Within r2SCAN+rVV10, Ba2Sr2Sb3 (space group C2/m) is found to have a G of 14.7 GPa, a Young's modulus (Y) of 37.7 GPa, a Poisson's ratio σ of 0.28, a calculated density of 4.77 g/cm³, a bulk modulus under hydrostatic loading of 27.7 GPa and a universal anisotropy factor AU of 0.71.

BaGa2Si2 (space group Cmcm) was studied in r²SCAN, where its partial DOS of Ba 5d states at EF per eV and Ba atom equals 0.093, its partial DOS of Ga 4s states at EF per eV and Ga atom equals 0.026, its partial DOS of Ga 4p states at EF per eV and Ga atom equals 0.14 and its partial DOS of Si 3p states at EF per eV and Si atom equals 0.10.